| Crystal | Space group | System | Theory | Remark | γ_surf [J/m^2] |
|---|---|---|---|---|---|
| CsRb4Br5 | I4/mmm | (001) surface, 17.3 Å film | PET-OMAD-S (machine-learned potential) | - | 0.10 |
| monoclinic CdPb3SSe3 | Cm, No. 8 | (010) surface plane, 4.2 Å thick | GGA-PBEsol | - | 0.23 |
| monoclinic Sn3Se4 | C2/m, No. 12 | (110) surface plane, 3.8 Å thick | optB86b-vdW | doubtful: it includes the strain energy of another functional's geometry | 0.45 |
| monoclinic ZnLiNaSe2 | C2/m, No. 12 | (001) surface plane, 7.9 Å thick | r²SCAN | - | 0.33 |
| monoclinic Sn6S2SeTe3 | C2/m, No. 12 | (010) surface plane, 12.9 Å thick | LAK | doubtful: it includes the strain energy of another functional's geometry | -0.11 |
| monoclinic BiMoTi4 | C2/m, No. 12 | (010) surface plane, 6.8 Å thick | r2SCAN+SOC | doubtful: it includes the strain energy of another functional's geometry | 1.90 |
| tetragonal InCo2Nb2 | P4/mbm, No. 127 | (100) surface plane, 10.5 Å thick | HSE | doubtful: it includes the strain energy of another functional's geometry | 2.26 |
| monoclinic AlCu4 | P21/m, No. 11 | (100) surface plane, 8.4 Å thick | GGA-PBEsol | - | 1.83 |
| trigonal AlCuPt | P-3m1, No. 164 | (11-20) surface plane, 4.2 Å thick | HSE | doubtful: it includes the strain energy of another functional's geometry | 1.50 |
| Bi2SbTe | R-3m | (11-20) surface, 9.2 Å film | PET-MAD-S 1.6 (machine-learned potential) | - | 0.31 |
| tetragonal PbCa | P4/mmm, No. 123 | (110) surface plane, 20.1 Å thick | r²SCAN | doubtful | 0.51 |
| tetragonal Ag2AuMg3 | P4/mmm, No. 123 | (110) surface plane, 9.3 Å thick | GGA-PBEsol | - | 0.94 |
| rhombohedral Co2Fe2Mn3 | R3m, No. 160 | (11-20) surface plane, 6.0 Å thick | GGA-PBEsol | doubtful | 3.11 |
| cubic InCuRhZr | F-43m, No. 216 | (110) surface plane, 11.3 Å thick | WC | doubtful: it includes the strain energy of another functional's geometry | 1.75 |
| cubic IrScLiSb | F-43m, No. 216 | (110) surface plane, 9.0 Å thick | r²SCAN | - | 1.13 |
| rhombohedral InHf2C | R3m, No. 160 | (11-20) surface plane, 6.6 Å thick | SevenNet-0 (machine-learned potential) | - | 1.76 |